## CaMgMnBi2 (P-3m1)
r2SCAN meta-GGA results
maximum magnetic moment on an individual atom: 4.36 μB
μ_0M_s: 0.00 T
energy by which FM order is favored over the best competing order: -183 meV per magnetic atom

## CsCr3O8 (P-3m1, No. 164)
HSE06 hybrid DFT results
maximum magnetic moment on an individual atom: 2.36 μB
μ_0M_s: 0.00 T
energy by which FM order is favored over the best competing order: -9 meV per magnetic atom

## ThVS3 (Pnma, No. 62)
r2SCAN meta-GGA results
maximum magnetic moment on an individual atom: 2.19 μB
μ_0M_s: 0.00 T
energy by which FM order is favored over the best competing order: -24 meV per magnetic atom

## Cr3AsN (I4/mcm)
DFT (PBE) results
maximum magnetic moment on an individual atom: 1.65 μB
μ_0M_s: 0.13 T
spin polarization ratio at the Fermi energy (absolute value): 3 %